Calculated properties

C substituting for O in β-PbO2 [P42/mnm] (1 in 16) was studied in SevenNet-0 (machine-learned potential), where its substitution energy equals 6.07 eV.